Computed values

| Compound | System | Functional | Remark | Result |
|---|---|---|---|---|
| Fm-3m Ir(111) on P-3m1 SrZn2As2(0001) | - | r2SCAN+rVV10 with HSE06 band edges | this method failed a lab check: a barrier's change between two metals on one substrate | φ_Bn 0.41 eV; φ_Bp 0.68 eV |
| PtSi/GaAs(110) contact | - | r2SCAN with HSE06 band edges | this method failed a lab check: a barrier's change between two contacts on one III–V crystal; this method failed a lab check: a barrier's change between two nitrides or other such compounds on Si or Ge | φ_Bn 0.65 eV; φ_Bp 0.57 eV |
| hydrogen at an interfacial interstitial position in the TiGe₂(010)/Ge(001) contact | 1.24×10¹⁴ per cm² | HSE06 | another sort of site lies lower; an idealized interface; the same calculation in r2SCAN failed its lab check | n-type SBH 0.61 eV; hole Schottky barrier height 0.14 eV |
| I4/m Ti4O5(101) on Fm-3m CaF2(111) | - | r2SCAN+rVV10 with HSE06 band edges | this method failed a lab check: a barrier's change between two metals on one substrate | φ_Bn 1.35 eV; φ_Bp 8.14 eV |